DFT results

PBEsol run on YGa4InN6 in P3m1 finished: lattice constant a = 3.325 Å, cell parameter along the c axis = 16.35 Å, density = 6.011 g/cm^3, mean NN distance = 1.980 Å, minimum distance from Ga to its nearest neighbors = 1.924 Å, maximum first-shell Ga–neighbour separation r_max = 2.015 Å
SevenNet-l3i5 (machine-learned potential) run on ordered Hg0.5Zn0.5S in Cm finished: lowest zone-center optical phonon frequency (negative if imaginary) = 23.86 1/cm
PBEsol run on Li6CdCl8 in Fm-3m, on the lattice of Li6MgCl8 finished: mean NN distance = 2.553 Å, mean distance d_avg of the 6 nearest atoms from the Cd site = 2.581 Å
PBE0@PBE run on ZrNCl, two-dimensional structure, -0.75% in-plane uniaxial strain perpendicular to the shortest lattice vector finished: conduction band minimum below the vacuum level = 3.9 eV
PBEsol run on IrRu in R-3m finished: in-plane ρ_0 × λ (⊥ c) = 3.899 10⁻¹⁶ Ω m², ρ_0λ along c = 5.182 10⁻¹⁶ Ω m²
PBEsol run on TiTaWSi6 in P2, -1.5% uniaxial strain along [001] finished: average DOS within approximately ±0.2 eV of the Fermi level = 0.343 states/eV per atom, elastic strain energy = 3.785 meV atom⁻¹, uniaxial stress (+ tensile, − compressive) = -5.763 GPa
PBE run on Ba3N in P63/mcm, -1% uniaxial strain along [0001] finished: cell volume per atom = 45 Å^3/atom
PBEsol run on AuCa2As in Fm-3m, biaxially strained by +3% in the (110) plane, cell otherwise fixed finished: mean NN distance = 3.126 Å, minimum distance from Au to its nearest neighbors = 3.131 Å, maximum first-shell Au–neighbour separation r_max = 3.185 Å